First-principles data

Sc2InAlN4 in C2/m, +2.4% uniaxial strain along [100] / GGA-PBEsol / lowest Γ-point phonon frequency excluding acoustic modes (imaginary reported as negative): 140.2 cm⁻¹
GeSi2O6 in C2, +1.2% biaxial strain in the (001) plane / rigid-ion Morse (force field) / ΔE vs. the undeformed cell: 0.908 meV atom⁻¹ / average in-plane stress (σxx + σyy)/2 (tensile > 0): 0.890 GPa
Ta2Ni3Si Laves phase / GGA-PBE / formation energy per atom: -0.47 eV atom⁻¹
NbAs in I4_1md, No. 109, using the NbP cell parameters / PET-OMAD-S+D3(BJ) (machine-learned potential) / lowest Γ-point phonon frequency excluding acoustic modes (imaginary reported as negative): 167.8 cm⁻¹
hexagonal LaCl3, +3.6% equibiaxial strain in (0001) / revPBE+D3(BJ) / ΔE vs. the undeformed cell: 8.180 meV atom⁻¹ / average in-plane stress (σxx + σyy)/2 (tensile > 0): 1.326 GPa
CaCu5 in P6/mmm, +1% biaxial strain in the (0001) plane / PET-OMAD-S (machine-learned potential) / average volume per atom: 14.7 Å³/atom
Au3Cu in Pm-3m, No. 221, (001) biaxial strain, ε∥ = +1.5%, ε⊥ = 0 / GGA-PBE / Fermi velocity averaged over the Fermi surface: 8.995 10⁵ m/s / average in-plane stress (σxx + σyy)/2 (tensile > 0): 4.089 GPa
Cu4As2S in P4/mmm, No. 123 / GGA-PBE / average volume per atom: 17.2 Å³/atom